Simulation summary

We ran G0W0@ωB97X-D3(BJ)//ωB97X-D3(BJ) on gaseous ZnMe(NSi2H6) (name: (disilylamido)(methyl)zinc) (remark: not checked against measurements) and found that its ionisation energy of occupied level 14, counted from the highest, degenerate levels grouped is 18.4 eV, its ionisation energy of occupied level 15, counted from the highest, degenerate levels grouped is 22.2 eV and its ionisation energy of occupied level 16, counted from the highest, degenerate levels grouped is 25.1 eV.
When gaseous ZnCl2(SMe2) (name: dichloro(dimethyl sulfide)zinc) is calculated with G0W0@ωB97X-D3(BJ)//ωB97X-D3(BJ) (remark: not checked against measurements), the ionisation energy of occupied level 14, counted from the highest, degenerate levels grouped is 23.7 eV, the ionisation energy of occupied level 15, counted from the highest, degenerate levels grouped is 23.9 eV, the ionisation energy of occupied level 16, counted from the highest, degenerate levels grouped is 24.1 eV and the ionisation energy of occupied level 17, counted from the highest, degenerate levels grouped is 26.5 eV.